Simulation summary

When PbBiO2Br [I4mm] is calculated with r²SCAN+rVV10, the formation energy from the elements is -1.37 eV/atom.

We ran r²SCAN+rVV10 on Dy2TeSe2 [#71] and found that its formation energy from the elements is -2.00 eV/atom.

We ran r2SCAN on W3Al2Si4 (tungsten aluminum silicide) [#5] and found that its formation energy from the elements is -0.27 eV/atom.

We ran r²SCAN+rVV10 on Pd4As3Se5 [#146] and found that its formation energy from the elements is -0.37 eV/atom.

We ran r²SCAN+U on K2NiF4-type SrLaCoO4 [#107] and found that its formation energy from the elements is -2.72 eV/atom.

We ran r²SCANh on Zn2SiO4 [Pbca] and found that its formation energy from the elements is -2.25 eV/atom. As measured, Zn2SiO4 (R-3) has a formation enthalpy of -1644 kJ/mol.

When V2AlB6 (vanadium aluminum boride) [#191] is calculated with r2SCAN, the formation energy from the elements is -0.51 eV/atom.

When Ta2B [I4/mcm] is calculated with r2SCAN, the formation energy from the elements is -0.59 eV/atom.

When Zr6ZnIn5 [Cmmm] is calculated with r2SCAN, the formation energy from the elements is -0.40 eV/atom.

When Bi3Se2S [#164] is calculated with r²SCAN+rVV10, the formation energy from the elements is -0.34 eV/atom.

When A-site-ordered perovskite BaLaCo2O6 is calculated with r2SCAN, the formation energy from the elements is -2.22 eV/atom.

We ran r²SCAN+rVV10 on Ni6Sn2Sb [I4mm] and found that its formation energy from the elements is -0.09 eV/atom.

We ran r2SCAN on Ti2MnB2 (titanium manganese boride) [#127] and found that its formation energy from the elements is -0.75 eV/atom.

When KPrTe4 [P4/nbm] is calculated with r2SCAN, the formation energy from the elements is -1.15 eV/atom.

When thenardite-type silver sulphate is calculated with r²SCAN+rVV10, the formation energy from the elements is -1.01 eV/atom. In the lab, Ag2SO4 (Fddd) shows a formation enthalpy of -715 kJ/mol (orthorhombic, 298 K).

We ran r2SCAN on Th2Fe17 intermetallic [#166] and found that its formation energy from the elements is 0.01 eV/atom.

We ran r2SCAN on FeCo4Al3 intermetallic [#123] and found that its formation energy from the elements is -0.45 eV/atom.

When InCr(BO3)2 [#148] is calculated with r²SCAN+U+rVV10, the formation energy from the elements is -2.46 eV/atom.

When Sr2RuTaO6 (strontium ruthenium tantalum oxide) [#123] is calculated with r2SCAN, the formation energy from the elements is -2.72 eV/atom.

We ran OFR2 on FeCoNi3 intermetallic [#63] and found that its formation energy from the elements is -0.06 eV/atom.

We ran r2SCAN on ScAsS [#62] and found that its formation energy from the elements is -1.52 eV/atom.

We ran r²SCAN+rVV10 on β-NaFeO2-type LGSe and found that its formation energy from the elements is -1.04 eV/atom.

When K4Hf5O12 (potassium hafnium oxide) [#164] is calculated with HSE06, the formation energy from the elements is -3.06 eV/atom.

When Ba3NiTa2O9 [P-3m1] is calculated with r²SCAN+U, the formation energy from the elements is -3.14 eV/atom.

We ran r2SCAN on TiMo3 [Immm] and found that its formation energy from the elements is -0.13 eV/atom.

When niobium iron antimonide (NbFeSb) [#216] is calculated with r²SCAN+rVV10, the formation energy from the elements is -0.27 eV/atom.

When ScGeTe4 [#36] is calculated with r²SCAN+D4, the formation energy from the elements is -0.57 eV/atom.

We ran r2SCAN on MnIr2 [Immm] and found that its formation energy from the elements is -0.23 eV/atom.

We ran r²SCANh on ordered Mg0.8Hg0.2S [#36] and found that its formation energy from the elements is -1.39 eV/atom.

We ran r²SCAN+rVV10 on RbLiCdTe2 (rubidium lithium cadmium telluride) [#119] and found that its formation energy from the elements is -1.02 eV/atom.

We ran r2SCAN on Zr2CuGeSi3 [#63] and found that its formation energy from the elements is -0.58 eV/atom.

We ran r2SCAN on Pu3Al [Pm-3m] and found that its formation energy from the elements is -0.32 eV/atom.